First-principles data

* Cd₂Zn₂SSeTe₂ (#81), 2 + 2 superlattice: DFT (r2SCAN) formation energy -0.67 eV/atom